With r2SCAN on HSE06 geometries, we obtain for an Y-for-Hf substitution in polar orthorhombic HfO<sub>2</sub> (Pca2<sub>1</sub>) (charge 0, spin 1/2, about C1 symmetry, nucleus: Hf with 7 O at 2.05 to 2.20 Å, 3.18 Å from the atom with the most spin) (remark: a lower, rearranged state exists; the defect's images may have set the spin's place; the electron may be partly the host's own; the isotropic part lacks core polarization) a Hf-177 isotropic HFCC of -7.48 MHz and a dipolar ¹⁷⁷Hf hyperfine coupling constant T (A∥ = a<sub>iso</sub> + 2T) of -0.23 MHz.
Calculations on La on Hf's site next to Sc on Hf's site in HfZrO4 (Pc) (polar orthorhombic phase, Hf and Zr in alternate (001) planes, charge -1, spin 1/2, about C1 symmetry, nucleus: Hf with 7 O at 2.05 to 2.20 Å, 3.12 Å from the atom with the most spin) with DD-PBE0 on HSE06 geometries (remark: this charge is never the stable one; the isotropic part lacks core polarization) yield a Hf-177 isotropic HFCC of -8.08 MHz and a dipolar ¹⁷⁷Hf hyperfine coupling constant T (A∥ = a<sub>iso</sub> + 2T) of -0.25 MHz.
With PBEsol on HSE06 geometries, we obtain for a complex of a N-for-O substitution and a N-for-O substitution in HfSiO<sub>4</sub> (I4<sub>1</sub>/amd) (charge +1, spin 1/2, about C1 symmetry, nucleus: Hf with 7 O at 2.09 to 2.28 Å and 1 N at 2.39 Å, 3.27 Å from the atom with the most spin) (remark: a lower, rearranged state exists; the isotropic part lacks core polarization) a Hf-177 isotropic HFCC of 42.6 MHz and a dipolar ¹⁷⁷Hf hyperfine coupling constant T (A∥ = a<sub>iso</sub> + 2T) of 5.67 MHz.